4H-SiC (P63mc), Si on C's site next to interstitial C, 4H polytype, charge 0, on the C site with 4 Si at 1.89 Å | r2SCAN (remark: such values missed their lab check) | C 1s initial-state CLS (binding-energy scale, perfect-crystal reference) of one atom at a distance of 3.4 Å from the defect centre: 0.00 eV | C 1s initial-state CLS (binding-energy scale, perfect-crystal reference) of one atom at a distance of 3.6 Å from the defect centre: 0.15 eV | C 1s initial-state CLS (binding-energy scale, perfect-crystal reference) of one atom at a distance of 3.9 Å from the defect centre: 0.35 eV | C 1s initial-state CLS (binding-energy scale, perfect-crystal reference) of one atom at a distance of 4.2 Å from the defect centre: 0.31 eV